DFT results

When an isolated sheet of NbWTe4 (Cm, #8) (N = 2 layers) is calculated with rev-vdW-DF2, the calculated band gap is 0.00 eV.